Computed values

HSE run on MoPt6Ni5, (001) film, about 11 Å thick ({110} on the underlying tetragonal axes), with Pd for the outermost Ni finished: net magnetic moment μ = 0.32 Bohr magnetons per atom
TM run on Cs₂CuMnI₃Cl₃ [Fmm2, #42] finished: net magnetic moment μ = 0.40 Bohr magnetons per atom